{"formula": "Au₂Bi", "sg": "Fd3̄m", "xc": "r2SCAN+D4", "heat of formation [eV per atom]": 0.0}
{"formula": "Ge₅Se₄S", "sg": "R3m", "xc": "r2SCAN+rVV10", "heat of formation [eV per atom]": -0.2}
{"formula": "NbZn2Al", "sg": "P4/mmm", "xc": "r²SCAN", "heat of formation [eV per atom]": -0.3}
{"formula": "Ba₂OTe", "sg": "P4/nmm", "xc": "r²SCAN", "heat of formation [eV per atom]": -2.5}
{"formula": "K2CuCl4·2H2O", "sg": "P42/mnm", "xc": "r2SCAN+rVV10", "heat of formation [eV per atom]": -1.4, "experimental value": "formation enthalpy -1707.1 kJ/mol for K2CuCl4(H2O)2"}
{"formula": "C15 NaPt₂", "sg": "Fd3̄m", "xc": "r²SCAN", "heat of formation [eV per atom]": -0.4}
{"formula": "AgCd2GaTe4", "sg": "I-42m", "xc": "r2SCAN+rVV10", "heat of formation [eV per atom]": -0.4}
{"formula": "C36 NbZn₂", "xc": "r²SCAN", "heat of formation [eV per atom]": -0.2}
{"formula": "MnP₄O₁₂", "sg": "Pbcn", "xc": "r2SCAN+U", "heat of formation [eV per atom]": -2.2}
{"formula": "LiAl5S8", "sg": "F-43m", "xc": "r²SCAN", "heat of formation [eV per atom]": -1.3}
{"formula": "Co₄Ga₃Ge", "sg": "R3", "xc": "r²SCAN", "heat of formation [eV per atom]": -0.1}
{"formula": "BaZrTe₃", "sg": "Pnma", "xc": "r²SCAN", "heat of formation [eV per atom]": -1.5}
{"formula": "NiVO4", "sg": "C2/c", "xc": "r²SCAN", "heat of formation [eV per atom]": -1.9}
{"formula": "LiAsTeO₆", "sg": "P3̄1c", "xc": "r²SCAN", "heat of formation [eV per atom]": -1.4}
{"formula": "FeS", "sg": "P4/nmm", "case": "NSP calculation", "xc": "r2SCAN+rVV10", "heat of formation [eV per atom]": -0.3, "experimental value": "FeS (α, iron-rich pyrrhotite): formation enthalpy -100 kJ/mol"}
{"formula": "B2 DyZn", "xc": "r²SCAN", "heat of formation [eV per atom]": -0.4}
{"formula": "AgCuHgSiS₄", "sg": "I4̄", "xc": "r²SCAN", "heat of formation [eV per atom]": -0.5}
{"formula": "Ti₃SbN", "sg": "Imma", "xc": "r²SCAN", "heat of formation [eV per atom]": -1.1}
{"formula": "GeSiS3", "sg": "P21/c", "xc": "HSE06", "heat of formation [eV per atom]": -0.5}
{"formula": "AgCuS", "sg": "Cmcm", "xc": "r2SCAN+rVV10", "heat of formation [eV per atom]": -0.2}
{"formula": "YNiAl5", "sg": "P4/mmm", "xc": "r²SCAN", "heat of formation [eV per atom]": -0.5}
{"formula": "Sr₅Si₂Bi", "sg": "I4/mcm", "xc": "r²SCAN", "heat of formation [eV per atom]": -0.7}
{"formula": "SiBrCl2", "sg": "C2/m", "xc": "rev-vdW-DF2", "heat of formation [eV per atom]": -1.1}
{"formula": "CuMnVO4", "sg": "Cmcm", "xc": "r2SCAN+U+rVV10", "heat of formation [eV per atom]": -1.9}